* Ru4NiPd3Si4 in I-42m: r²SCAN (remark: doubtful: the cell is unstable against strain in DFT) elastic stiffness constant C44 59.13 GPa, VRH Poisson's ratio 0.377, polycrystalline longitudinal sound velocity 5.472 km/s, v_t (polycrystal) 2.432 km/s, Debye temperature from elastic constants 341.7 K
* Al2 Cu2 Hf1 Pd2 Zr1 in P-4m2, no. 115: PET-OMAD-S (machine-learned potential) elastic stiffness constant C44 39.64 GPa, VRH Poisson's ratio 0.401, polycrystalline longitudinal sound velocity 4.529 km/s, v_t (polycrystal) 1.841 km/s, Debye temperature from elastic constants 249.0 K
* As5 B1 In4 in I-4, no. 82: GGA-PBEsol elastic stiffness constant C44 44.54 GPa, VRH Poisson's ratio 0.277, empirically predicted hardness H_V 5.158 GPa, polycrystalline longitudinal sound velocity 4.387 km/s, v_t (polycrystal) 2.437 km/s, Debye temperature from elastic constants 278.7 K
* Ag2 In4 Ni1 in R-3m, no. 166: SevenNet-0 (machine-learned potential) elastic stiffness constant C44 24.28 GPa, VRH Poisson's ratio 0.412, polycrystalline longitudinal sound velocity 3.082 km/s, v_t (polycrystal) 1.194 km/s, Debye temperature from elastic constants 143.3 K
* LiZrRhPb in F-43m: DFT-LDA elastic stiffness constant C44 81.37 GPa, VRH Poisson's ratio 0.306, polycrystalline longitudinal sound velocity 4.619 km/s, v_t (polycrystal) 2.440 km/s, Debye temperature from elastic constants 318.6 K
* C1 Ca2 Cu1 Ir1 in P4/mmm, no. 123: PET-OMat-S (machine-learned potential) elastic stiffness constant C44 19.71 GPa, VRH Poisson's ratio 0.278, polycrystalline longitudinal sound velocity 4.709 km/s, v_t (polycrystal) 2.613 km/s, Debye temperature from elastic constants 319.8 K
* K1 O2 Rb1 Zn1 in I4mm, no. 107: MACE-MPA-0 (machine-learned potential) elastic stiffness constant C44 6.52 GPa, VRH Poisson's ratio 0.322, polycrystalline longitudinal sound velocity 3.563 km/s, v_t (polycrystal) 1.826 km/s, Debye temperature from elastic constants 213.7 K
* Hf1 N4 Ru3 in Pm-3m, no. 221: GGA-PBEsol elastic stiffness constant C44 0.82 GPa, largest atomic spin magnetic moment 0.610 μ_B, VRH Poisson's ratio 0.442
* Ag2 Fr1 K1 Te2 in P-3m1, no. 164: PET-MAD-S 1.6 (machine-learned potential) elastic stiffness constant C44 10.73 GPa, VRH Poisson's ratio 0.262, polycrystalline longitudinal sound velocity 2.700 km/s, v_t (polycrystal) 1.534 km/s, Debye temperature from elastic constants 154.2 K
* As1 Be1 H1 Mg1 in P3m1, no. 156: MACE-MPA-0 (machine-learned potential) elastic stiffness constant C44 21.79 GPa, VRH Poisson's ratio 0.313, polycrystalline longitudinal sound velocity 5.399 km/s, v_t (polycrystal) 2.815 km/s, Debye temperature from elastic constants 398.4 K
* Mo1 Ta3 W2 in P4/mmm, no. 123: SevenNet-l3i5 (machine-learned potential) elastic stiffness constant C44 63.95 GPa, VRH Poisson's ratio 0.393, polycrystalline longitudinal sound velocity 4.480 km/s, v_t (polycrystal) 1.879 km/s, Debye temperature from elastic constants 246.0 K
* Ba3 O9 Sn2 Zr1 in P-3m1, no. 164: PET-MAD-S 1.6 (machine-learned potential) elastic stiffness constant C44 106.5 GPa, VRH Poisson's ratio 0.229, polycrystalline longitudinal sound velocity 6.536 km/s, v_t (polycrystal) 3.877 km/s, Debye temperature from elastic constants 525.9 K
* Ag1 Al1 S4 Sn1 in I-4, no. 82: PET-OMat-S+D3(BJ) (machine-learned potential) elastic stiffness constant C44 22.82 GPa, VRH Poisson's ratio 0.310, polycrystalline longitudinal sound velocity 3.792 km/s, v_t (polycrystal) 1.990 km/s, Debye temperature from elastic constants 232.5 K
* Al4 As3 Ga1 N2 in I-4m2, no. 119: GGA-PBEsol elastic stiffness constant C44 63.29 GPa, VRH Poisson's ratio 0.299, empirically predicted hardness H_V 7.075 GPa, polycrystalline longitudinal sound velocity 6.193 km/s, v_t (polycrystal) 3.316 km/s, Debye temperature from elastic constants 430.7 K
* chalcopyrite CdSiAs2 in I-42d: GGA-PBEsol elastic stiffness constant C44 43.81 GPa, VRH Poisson's ratio 0.294, polycrystalline longitudinal sound velocity 4.665 km/s, v_t (polycrystal) 2.520 km/s, Debye temperature from elastic constants 291.3 K
* Al1 Au1 Ni1 Zr1 in P-3m1, no. 164: EAM (force field) elastic stiffness constant C44 23.76 GPa, VRH Poisson's ratio 0.449, polycrystalline longitudinal sound velocity 3.778 km/s, v_t (polycrystal) 1.151 km/s, Debye temperature from elastic constants 149.6 K
* Cs3 Sb1 Te3 in R3m, no. 160: MACE-MPA-0 (machine-learned potential) elastic stiffness constant C44 3.47 GPa, VRH Poisson's ratio 0.285, polycrystalline longitudinal sound velocity 1.409 km/s, v_t (polycrystal) 0.773 km/s, Debye temperature from elastic constants 69.16 K
* Cd3 Hg1 S3 Se1 in R3m, no. 160: Stillinger-Weber (force field) elastic stiffness constant C44 31.74 GPa, VRH Poisson's ratio 0.261, polycrystalline longitudinal sound velocity 4.280 km/s, v_t (polycrystal) 2.434 km/s, Debye temperature from elastic constants 273.3 K
* Ga4 In2 P3 Sb3 in P3m1, no. 156: PET-OMat-S (machine-learned potential) elastic stiffness constant C44 24.55 GPa, VRH Poisson's ratio 0.271, empirically predicted hardness H_V 4.042 GPa, polycrystalline longitudinal sound velocity 4.165 km/s, v_t (polycrystal) 2.335 km/s, Debye temperature from elastic constants 257.1 K
* scheelite-type BaWO4: PET-OMAD-S (machine-learned potential) elastic stiffness constant C44 26.13 GPa, VRH Poisson's ratio 0.321, polycrystalline longitudinal sound velocity 3.796 km/s, v_t (polycrystal) 1.950 km/s, Debye temperature from elastic constants 255.2 K
* FeAsF6 in R-3: MACE-MPA-0 (machine-learned potential) (remark: not the ground state; doubtful: it relaxed to a cell whose proportions differ from the given one's by over 8%) elastic stiffness constant C44 65.30 GPa, VRH Poisson's ratio 0.275, polycrystalline longitudinal sound velocity 6.401 km/s, v_t (polycrystal) 3.567 km/s, Debye temperature from elastic constants 466.1 K
* Mg2AlIn3O8 in R-3m: MACE-MPA-0 (machine-learned potential) elastic stiffness constant C44 60.42 GPa, VRH Poisson's ratio 0.301, polycrystalline longitudinal sound velocity 6.536 km/s, v_t (polycrystal) 3.487 km/s, Debye temperature from elastic constants 502.2 K
* Sb2 Sc3 Te1 in P-3m1, no. 164: SevenNet-0 (machine-learned potential) elastic stiffness constant C44 32.70 GPa, VRH Poisson's ratio 0.331, polycrystalline longitudinal sound velocity 3.948 km/s, v_t (polycrystal) 1.986 km/s, Debye temperature from elastic constants 224.2 K
* Al3 Mo1 Y4 in I4/mmm, no. 139: PET-OMat-S (machine-learned potential) elastic stiffness constant C44 54.26 GPa, VRH Poisson's ratio 0.296, polycrystalline longitudinal sound velocity 4.787 km/s, v_t (polycrystal) 2.578 km/s, Debye temperature from elastic constants 300.6 K
* H6 La1 Rh1 in R-3m, no. 166: SevenNet-0 (machine-learned potential) elastic stiffness constant C44 17.73 GPa, VRH Poisson's ratio 0.350, polycrystalline longitudinal sound velocity 4.071 km/s, v_t (polycrystal) 1.954 km/s, Debye temperature from elastic constants 304.8 K
* Au1 In2 Ir1 Mg4 in P-6m2, no. 187: MACE-MPA-0 (machine-learned potential) elastic stiffness constant C44 26.07 GPa, VRH Poisson's ratio 0.351, polycrystalline longitudinal sound velocity 3.754 km/s, v_t (polycrystal) 1.797 km/s, Debye temperature from elastic constants 219.9 K
* InGa3PSb3 in P3m1: rVV10+SOC elastic stiffness constant C44 19.90 GPa, VRH Poisson's ratio 0.269, empirically predicted hardness H_V 3.679 GPa, polycrystalline longitudinal sound velocity 3.907 km/s, v_t (polycrystal) 2.197 km/s, Debye temperature from elastic constants 235.2 K
* C1 Li1 Sc1 in F-43m, no. 216: GGA-PBEsol elastic stiffness constant C44 47.32 GPa, VRH Poisson's ratio 0.250, polycrystalline longitudinal sound velocity 8.335 km/s, v_t (polycrystal) 4.814 km/s, Debye temperature from elastic constants 691.6 K
* Ca1 Ir1 Zr1 in P4/nmm, no. 129: PET-OMat-S (machine-learned potential) elastic stiffness constant C44 13.48 GPa, VRH Poisson's ratio 0.369, polycrystalline longitudinal sound velocity 3.578 km/s, v_t (polycrystal) 1.628 km/s, Debye temperature from elastic constants 186.8 K
* Sr2IrZn in R3m: MACE-MPA-0 (machine-learned potential) elastic stiffness constant C44 6.28 GPa, VRH Poisson's ratio 0.290
* Ba1 La1 Te2 in R-3m, no. 166: MACE-MPA-0 (machine-learned potential) elastic stiffness constant C44 37.91 GPa, VRH Poisson's ratio 0.270, polycrystalline longitudinal sound velocity 3.541 km/s, v_t (polycrystal) 1.989 km/s, Debye temperature from elastic constants 195.8 K
* Au1 Ni1 Pd1 Sn2 in P3m1, no. 156: MACE-MPA-0 (machine-learned potential) elastic stiffness constant C44 14.92 GPa, VRH Poisson's ratio 0.417, polycrystalline longitudinal sound velocity 3.430 km/s, v_t (polycrystal) 1.292 km/s, Debye temperature from elastic constants 164.0 K